DFT results

CHNH2* dissociation into NH2* and CH* on Ru(10-11) | rev-vdW-DF2 | C–N distance in the transition state, breaking bond: 1.82 Å | TS imaginary mode frequency with a frozen slab (absolute value): 547 cm-1 | Bader charge on the adsorbate in the transition state (net): -0.45 e | ΔZPE‡ (forward): -0.09 eV
O vacancy near the interface of SiO2 on Si3N4, 1.4 Å into the amorphous SiO2 from interface 2, at a site bonded to 2 Si | TASK (remark: one site in one model; the defect moves or rebonds away from this site; the same calculation in HSE06 missed its lab check) | defect effective U parameter centered on charge state +1: -0.48 eV
a-In–Ga–Zn–O with cation ratio In:Ga:Zn = 4:1:1, In atom (bonded to 6 O at 2.09 to 2.44 Å), defect-free, quenched sample 2 | DFT-r2SCAN (remark: such values missed their lab check, which had only other elements; a learned potential made the glass) | indium-115 quadrupolar coupling C_Q: 213 MHz | quadrupolar asymmetry: 0.89
gaseous Rh(O2CH), name: (formato)rhodium | ωB97M-V//ωB97X-D3(BJ) (remark: a ground state's spin is unsure) | proportion of Rh 5s character in the extra electron's orbital in the optimised anion structure: 78 % | proportion of O 2p character in the extra electron's orbital in the optimised anion structure: 5 % | added-electron orbital character not attributable to occupied free-atom shells (geometry-optimized anion): 14 % | RMS radius of the excess-electron orbital in the relaxed anion: 2.3 Å